When Rb2LiAgThO4 (Cm) is calculated with PBEsol (remark: doubtful: the cell and its end members may not have kept one structure), the energy of mixing from Rb2Li2ThO4 and Rb2Ag2ThO4 in the C2/m structure is 15.74 meV/atom.